First-principles data

an O vacancy near the interface of amorphous La2O3 on amorphous SiO2, 1.2 Å into the amorphous SiO2 from interface 1, total charge 0, reaction: Si-Si + HF → Si-F + H-Si by DFT-HSE06 (remark: one path at one site in one model; may include a change elsewhere in the stack; not checked against measurements) -> initial-state energy on the reaction path, measured from the bare neutral site and isolated HF -0.35 eV, E_TS relative to neutral site + HF(g) 1.26 eV
V_O near the nitrided SiO2/polar-face 4H-SiC interface, 2.1 Å into the amorphous SiO2 from interface 1, the Si face, (0001), of 4H-SiC against nitrided SiO2, total charge 0, reaction: Si-Si + HF → Si-F + H-Si by DFT-r2SCAN (remark: one path at one site in one model; an end point may not be fully relaxed; not checked against measurements) -> initial-state energy on the reaction path, measured from the bare neutral site and isolated HF -0.37 eV, E_TS relative to neutral site + HF(g) 0.46 eV, final-state energy relative to the isolated neutral site and gas-phase HF -2.85 eV
a regular Al-O bond near the interface of amorphous Al2O3 on SnO(001), 0.4 Å into the amorphous Al2O3 from interface 1, total charge 0, reaction: Al-O + HF → Al-F + H-O by RPBE (remark: one path at one site in one model; the bonds that change differ from those named; an end point may not be fully relaxed; may include a change elsewhere in the stack; the path dips below its start; not checked against measurements) -> initial-state energy on the reaction path, measured from the bare neutral site and isolated HF 1.04 eV
near-interface oxygen vacancy in a-Al2O3/a-SiO2, 0.9 Å into the amorphous SiO2 from interface 1, total charge 0, reaction: Si-Si + HF → Si-F + H-Si by RPBE (remark: one path at one site in one model; not checked against measurements) -> initial-state energy on the reaction path, measured from the bare neutral site and isolated HF 0.11 eV, E_TS relative to neutral site + HF(g) 2.10 eV, final-state energy relative to the isolated neutral site and gas-phase HF 0.41 eV